Computed values

1. HfPdGeSi [Pmn21]: HISS calculated band gap 0.00 eV
2. hexagonal Ba3As2Bi [P-62m, #189]: WC (remark: doubtful: the gap is so narrow that the bands may be crossed or inverted) calculated band gap 0.02 eV
3. tetragonal RbClF [I4/mmm, #139]: LDA (VWN) calculated band gap 2.81 eV
4. orthorhombic Mg3ScS4 [Cmmm, #65]: vdW-DF-C09 calculated band gap 0.00 eV